| crystal | space group | functional | mean distance from Li to its 6 nearest neighbours [Å] |
|---|---|---|---|
| LiCaHSiO₄ | P2₁, #4 | PBEsol | 2.262 |